DFT results

Within DD-r²SCANH, AsSBr (#2) (under 2 GPa) is found to have a computed band gap of 1.9 eV. In the lab, AsSBr (phase not stated) at ambient pressure shows a band gap of 2.5 eV (thermal gap from conductivity, conductivity versus temperature).

Cs2NbOCl5 (I4mm) was studied in DSH, where its computed band gap equals 5.5 eV.

Within HSE06, Zn6S3Se2Te (#156) (+0.75% biaxial strain parallel to (0001)) is found to have a computed band gap of 1.3 eV.

pyrochlore Lu2Ti2O7 (Fd-3m) (+1% uniaxial strain along [001], other dimensions held) was studied in DD-RSH-CAM, where its computed band gap equals 5.4 eV.

Within r2SCAN, CaGe2Zn2 (#139) (cell parameters taken from CaCu2Zn2) is found to have a computed band gap of 0.0 eV.

CaSn2O5 (#63) was studied in r2SCAN, where its computed band gap equals 2.3 eV.

CoB (#194) (cell parameters taken from IrB) was studied in PBEsol+DMFT, where its computed band gap equals 0.0 eV. In the lab, unstrained CoB (Pnma) shows a band gap of 0 eV (a metal, no gap).

Within optB88-vdW, PtCoSi2 (#4) is found to have a computed band gap of 0.0 eV.